We ran PBEsol on Cu1 Ga1 Ni4 Se8 (F-43m, cubic) (+1.5% biaxial strain in the (110) plane) (remark: doubtful) and found that its average in-plane normal stress (+ tensile, − compressive) is 1.831 GPa.

We ran PBEsol on ordered Mo0.5W0.5O3 (P4mm, tetragonal) (+2.4% biaxial strain in the (110) plane, other dimensions held) and found that its average in-plane normal stress (+ tensile, − compressive) is 8.045 GPa.

When Al3 Ir1 Rh2 (C2/m, monoclinic) (-3.6% biaxial strain in the (001) plane, other dimensions held) is calculated with PBEsol, the average in-plane normal stress (+ tensile, − compressive) is -23.78 GPa.

When Ge1 Sn2 Te3 (P-3m1, trigonal) (+1% biaxial strain in the (11-20) plane) is calculated with PBEsol, the average in-plane normal stress (+ tensile, − compressive) is 0.927 GPa.

We ran PBEsol on K2PtC2 (P-3m1) (+1.5% biaxial strain in the (11-20) plane) and found that its average in-plane normal stress (+ tensile, − compressive) is 2.792 GPa.

We ran PBEsol on tetragonal PbTiO3 (P4mm) (+2.4% biaxial strain in the (001) plane) (remark: doubtful) and found that its average in-plane normal stress (+ tensile, − compressive) is 4.699 GPa.

We ran PBE on Ba2 O1 Pb1 Sr1 (P4/mmm, tetragonal) (+3.6% biaxial strain in the (001) plane, other dimensions held) and found that its average in-plane normal stress (+ tensile, − compressive) is 2.345 GPa.

We ran PBEsol on Ag1 Al3 (P4/mmm, tetragonal) (-2% biaxial strain in the (001) plane) and found that its average in-plane normal stress (+ tensile, − compressive) is -4.171 GPa.

When Ag6 Cu6 Sb1 Sn3 (Pmm2, orthorhombic) (-4.5% biaxial strain in the (001) plane, other dimensions held) is calculated with PBEsol, the average in-plane normal stress (+ tensile, − compressive) is -14.44 GPa.

We ran PBE on Cu1 Pt1 Sn2 (Pnnm, orthorhombic) (+1.5% biaxial strain in the (001) plane) (remark: doubtful) and found that its average in-plane normal stress (+ tensile, − compressive) is 1.830 GPa.

We ran PBEsol on In2 Ni1 O6 Sn1 (P-6m2, hexagonal) (+3.6% biaxial strain in the (0001) plane) and found that its average in-plane normal stress (+ tensile, − compressive) is 8.200 GPa and its N(E) within ~0.2 eV of E_F is 0.145 states/eV per atom.

We ran PBE on Ta2Nb2CN3 (P-6m2) (+1.6% biaxial strain in the (0001) plane, other dimensions held) and found that its average in-plane normal stress (+ tensile, − compressive) is 9.829 GPa.